Calculated properties

crystal  space group  system  theory  remark  result
Li3BiO4  P2/c  neutral Li vacancy (site 2 of 3), 32-atom cell  LDA  -  net μ_spin per cell 1 Bohr magnetons; largest on-site spin moment 0.147 Bohr magnetons
CaF6Mn  Fm-3m, No. 225  Ca-site Na (NaCa), 1/4 substitution  vdW-DF2  -  net μ_spin per cell 11 Bohr magnetons; largest on-site spin moment 2.635 Bohr magnetons
4H-silicon carbide  -  Si-site Ni (NiSi) (site 2 of 2), 1/16 substitution  B1WC  doubtful  net μ_spin per cell 0.500 Bohr magnetons; largest on-site spin moment 0.427 Bohr magnetons
MgO4Sn3  -  neutral Sn vacancy defect (VSn) (site 1 of 2) in a sheet, simulation box of 32 atoms  r2SCAN  -  net μ_spin per cell 2 Bohr magnetons; largest on-site spin moment 0.113 Bohr magnetons
AsMg2N3  Cmc2_1, No. 36  N-site Se (SeN) (next to 1 As), 1/24 substitution  mBEEF  -  net μ_spin per cell 0.999 Bohr magnetons; largest on-site spin moment 0.270 Bohr magnetons
F2FeO2Sb  C2/c, No. 15  Sb-site Hf (HfSb), 1/6 substitution  AM05  doubtful  net μ_spin per cell 0.012 Bohr magnetons; largest on-site spin moment 3.953 Bohr magnetons
ordered In0.5Ga0.5Te  -  In-site Pb (PbIn) in a sheet, 1/9 substitution  r2SCAN+rVV10  -  net μ_spin per cell 1 Bohr magnetons; largest on-site spin moment 0.180 Bohr magnetons
CaNiN  P42/mmc  Cu substituting for Ni, 1 in 8  r2SCAN  doubtful  net μ_spin per cell 3.325 Bohr magnetons
Ni5Se2Si  -  neutral Ni-on-Se antisite defect (NiSe) in a sheet, simulation box of 32 atoms  SCAN+rVV10  doubtful: the moment doesn't fit the electron count, so bands are partly filled on this k-mesh  net μ_spin per cell 1.24 Bohr magnetons; largest on-site spin moment 0.281 Bohr magnetons
β-B4NiO7  -  B-site Al (AlB) (site 2 of 2), 1/16 substitution  PBEsol  -  net μ_spin per cell 8 Bohr magnetons; largest on-site spin moment 1.600 Bohr magnetons
red lead (Pb3O4)  -  O-site B (BO) (site 1 of 2), 1/16 substitution  PBEsol  -  net μ_spin per cell 1 Bohr magnetons; largest on-site spin moment 0.303 Bohr magnetons
As3K2  Fmmm, No. 69  neutral As vacancy defect (VAs) (site 1 of 2), simulation box of 30 atoms  LDA  doubtful: the moment doesn't fit the electron count, so bands are partly filled on this k-mesh  net μ_spin per cell 0.778 Bohr magnetons; largest on-site spin moment 0.075 Bohr magnetons
CsCuS  Cmcm  neutral Cs vacancy, 36-atom cell  DD-r2SCANH  -  net μ_spin per cell 1 Bohr magnetons; largest on-site spin moment 0.093 Bohr magnetons
BiCl6InK2  R3, No. 146  neutral interstitial K (K_i), simulation box of 30 atoms  WC  -  net μ_spin per cell 1 Bohr magnetons; largest on-site spin moment 0.603 Bohr magnetons
tin(IV) sulfide  R-3m, No. 166  Sn-site Sc (ScSn) (site 2 of 2), 1/12 substitution  rVV10  doubtful: the moment doesn't fit the electron count, so bands are partly filled on this k-mesh  net μ_spin per cell 0.522 Bohr magnetons; largest on-site spin moment 0.055 Bohr magnetons
chalcopyrite CuGaSe2  I-42d  Ti substituting for Ga, 1 in 8  r2SCAN+D3(BJ)-ATM  -  net μ_spin per cell 1 Bohr magnetons; largest on-site spin moment 0.861 Bohr magnetons